Computed values

compound  case  theory  remark  film energy relative to the polar orthorhombic phase (Pca2_1) film [meV per formula unit]
monoclinic (P21/c) HfO2 with Ca on 3.12% of the cation sites and compensating vacancies on 1.56% of the O sites  clamped to the polar phase's (001) plane at -3% biaxial strain, in its own lowest orientation, one quasi-random Hf31CaO63 cell  r2SCAN+rVV10  not checked against measurements  -27.4
Ca-doped antipolar orthorhombic Pbca Hf0.5Zr0.5O2 with 3.12% Ca on the cation sites and 1.56% charge-compensating O vacancies on the O sites  +1% biaxial strain relative to the polar phase's (001) plane, lowest-energy orientation for this phase, one Zr16Hf15CaO63 SQS cell  DFT (PBEsol)  not checked against measurements  -16.4
monoclinic (P21/c) Hf0.5Zr0.5O2 with Mg on 3.12% of the cation sites and compensating vacancies on 1.56% of the O sites  clamped to the polar phase's (001) plane at -3% biaxial strain, in its own lowest orientation, one quasi-random Zr16Hf15MgO63 cell  HSE06 on r2SCAN+rVV10 geometries  not checked against measurements  -49.0
Mg-doped antipolar orthorhombic Pbca HfO2 with 3.12% Mg on the cation sites and 1.56% charge-compensating O vacancies on the O sites  -2% biaxial strain relative to the polar phase's (111) plane, lowest-energy orientation for this phase, one Hf31MgO63 SQS cell  r2SCAN meta-GGA  not checked against measurements  -19.9